- amorphous SiO2 with 4.1 OH per nm², reaction O-H* + Al(iBu)3 → O-Al(iBu)2* + isobutane (Al(iBu)3 = triisobutylaluminium), 1.45 nm² cell: r2SCAN+rVV10 (remark: one patch of a glass that a learned potential made; the reference surface relaxed to a lower form; the slab has a lower form) d$_{TS}$(H–C) of the bond formed in the reaction 1.51 angstrom, d$_{TS}$(Al–O) of the bond formed in the reaction 1.93 angstrom, d$_{TS}$(O–H) of the bond cleaved in the reaction 1.12 angstrom, d$_{TS}$(Al–C) of the bond cleaved in the reaction 2.11 angstrom, lower bound on the magnitude of the imaginary vibrational frequency at the transition state 615 cm⁻¹, ZPE(TS) − ZPE(separated reactants) -0.06 eV
- (2×2) oxygen-covered Ru(0001) surface at 1/4 monolayer coverage in hcp sites, reaction RuCp2 → C10H9Ru* + H* (dissociative adsorption), cell cross-section 1.01 nm² parallel to the surface: r2SCAN+rVV10 TS bond length of the H–C bond that is cleaved 1.65 angstrom, lower bound on the imaginary vibrational wavenumber of the transition state 788 cm⁻¹
- TiN(111) with θ(O) = 1 at the next N sites and θ(H) = 1/3 on top of the O, reaction O-H* + Ru(EtCp)2 → O-Ru(EtCp)* + EtCpH (Ru(EtCp)2 = bis(ethylcyclopentadienyl)ruthenium), cell footprint 0.93 nm²: r2SCAN+rVV10 (remark: crowded by its periodic images; the saddle covers only part of the step) d$_{TS}$(H–C) of the bond formed in the reaction 1.09 angstrom, d$_{TS}$(Ru–O) of the bond formed in the reaction 2.83 angstrom, d$_{TS}$(O–H) of the bond cleaved in the reaction 3.20 angstrom, smallest of the 5 scissile ruthenium–carbon bond distances at the transition state 2.17 angstrom, longest ruthenium–carbon distance in the transition state among the 5 such bonds broken in the reaction 3.10 angstrom, lower bound on the magnitude of the imaginary vibrational frequency at the transition state 99 cm⁻¹
- Si(100)-(2×1), with one H on each dimer atom, carrying the product of Si-H* + RuCpEt(CO)2 → Si-RuEt(CO)2* + CpH, reaction RuEt(CO)2* + H2 → RuH(CO)2* + C2H6 (with further changes of bonds), cell footprint 1.18 nm²: r2SCAN+rVV10 d$_{TS}$(H–C) of the bond formed in the reaction 1.59 angstrom, d$_{TS}$(Ru–H) of the bond formed in the reaction 1.72 angstrom, H-H separation in the transition state, bond broken in the reaction 1.01 angstrom, d$_{TS}$(Ru–C) of the bond cleaved in the reaction 2.32 angstrom, lower bound on the magnitude of the imaginary vibrational frequency at the transition state 827 cm⁻¹, ZPE(TS) − ZPE(separated reactants) 0.13 eV
- AlN(0001) fully covered by NH$_2$ and NH$_3$ in a 3:1 ratio, one per top Al site, reaction N-H* + MoCp2H2 → N-MoH2(C5H5)* + CpH (MoCp2H2 = bis(cyclopentadienyl)dihydridomolybdenum), cell footprint 1.00 nm²: r2SCAN+rVV10 (remark: the polar slab has an unscreened field) d$_{TS}$(H–C) of the bond formed in the reaction 1.12 angstrom, d$_{TS}$(Mo–N) of the bond formed in the reaction 3.47 angstrom, d$_{TS}$(N–H) of the bond cleaved in the reaction 2.80 angstrom, smallest of the 5 scissile molybdenum–carbon bond distances at the transition state 2.27 angstrom, longest molybdenum–carbon distance in the transition state among the 5 such bonds broken in the reaction 2.48 angstrom, lower bound on the magnitude of the imaginary vibrational frequency at the transition state 120 cm⁻¹
- Si0.5Ge0.5(100)-(2×1), with one H on each dimer atom, reaction Si-H* + AlMe3 → Si-AlMe2* + CH4 (ligand exchange on a hydrogen-ended surface), 1.22 nm² cell: r2SCAN+rVV10 (remark: one random arrangement of the alloy) d(H–C) at the TS (bond formed) 1.54 angstrom, d(Al–Si) at the TS (bond formed) 2.66 angstrom, TS bond length of the Si–H bond that is cleaved 1.86 angstrom, TS bond length of the Al–C bond that is cleaved 2.12 angstrom, lower bound on the imaginary vibrational wavenumber of the transition state 1110 cm⁻¹
- rutile SnO$_2$(110), hydroxylated with 4.7 terminal OH/nm² and 4.7 bridging OH/nm², reaction O-H* + GaEt3 → O-GaEt2* + C2H6 (first ligand exchange), cell cross-section 1.29 nm² parallel to the surface: r2SCAN+rVV10 (remark: other bonds change too; sensitive to the slab's thickness) d(H–C) at the TS (bond formed) 1.50 angstrom, d(Ga–O) at the TS (bond formed) 2.00 angstrom, TS bond length of the O–H bond that is cleaved 1.17 angstrom, TS bond length of the Ga–C bond that is cleaved 2.19 angstrom, lower bound on the imaginary vibrational wavenumber of the transition state 759 cm⁻¹
- hydroxylated monoclinic ZrO$_2$(001) with 7.5×10¹⁴ cm⁻² bridging OH groups, reaction O-H* + AlMe2(OiPr) → O-AlMe(OiPr)* + CH4 (first ligand exchange), cell cross-section 1.07 nm² parallel to the surface: r2SCAN+rVV10 d(H–C) at the TS (bond formed) 1.28 angstrom, d(Al–O) at the TS (bond formed) 1.76 angstrom, TS bond length of the O–H bond that is cleaved 1.37 angstrom, TS bond length of the Al–C bond that is cleaved 2.16 angstrom, lower bound on the imaginary vibrational wavenumber of the transition state 765 cm⁻¹
- a-TiO$_2$ (4.1 OH/nm²) after the reaction O-H* + Ru(EtCp)2 → O-Ru(EtCp)* + EtCpH, reaction Ru(EtCp)* + H2 → RuH* + EtCpH, cell footprint 1.46 nm²: r2SCAN+rVV10 (remark: one patch of a glass that a learned potential made; the saddle may be that of another motion) d$_{TS}$(H–C) of the bond formed in the reaction 1.17 angstrom, d$_{TS}$(Ru–H) of the bond formed in the reaction 1.65 angstrom, H-H separation in the transition state, bond broken in the reaction 3.19 angstrom, lower bound on the magnitude of the imaginary vibrational frequency at the transition state 1259 cm⁻¹
- β-Si$_3$N$_4$(0001) slab carrying 6.0 OH and 6.0 NH surface groups per nm², reaction O-H* + Mo(cht)(CO)3 → O-Mo(CO)3(cht·H)* (Mo(cht)(CO)3 = tricarbonyl(cycloheptatriene)molybdenum), cell footprint 1.50 nm²: r2SCAN+rVV10 (remark: the slab has a lower form) d$_{TS}$(H–C) of the bond formed in the reaction 1.41 angstrom, d$_{TS}$(Mo–O) of the bond formed in the reaction 2.31 angstrom, d$_{TS}$(O–H) of the bond cleaved in the reaction 1.23 angstrom, lower bound on the magnitude of the imaginary vibrational frequency at the transition state 1173 cm⁻¹
- amorphous HfO$_2$ surface with an OH density of 6.7 nm⁻², reaction O-H* + AlMe2(OiPr) → O-AlMe(OiPr)* + CH4 (first ligand exchange), cell cross-section 1.19 nm² parallel to the surface: r2SCAN+rVV10 (remark: one patch of a glass that a learned potential made) d(H–C) at the TS (bond formed) 1.31 angstrom, d(Al–O) at the TS (bond formed) 1.80 angstrom, TS bond length of the O–H bond that is cleaved 1.35 angstrom, TS bond length of the Al–C bond that is cleaved 2.13 angstrom, lower bound on the imaginary vibrational wavenumber of the transition state 965 cm⁻¹
- bare Mo(110) facet, reaction C5H5* + H* → CpH (ligand's removal by adsorbed hydrogen; following CpH → C5H5* + H*), cell cross-section 1.12 nm² parallel to the surface: r2SCAN+rVV10 d(H–C) at the TS (bond formed) 1.49 angstrom, TS bond length r(H–Mo), shortest of 3 bonds broken in the reaction 3.01 angstrom, TS bond length r(H–Mo), longest of 3 bonds broken in the reaction 5.71 angstrom, TS bond length r(C–Mo), shortest of 9 bonds broken in the reaction 2.15 angstrom, TS bond length r(C–Mo), longest of 9 bonds broken in the reaction 4.68 angstrom, lower bound on the imaginary vibrational wavenumber of the transition state 952 cm⁻¹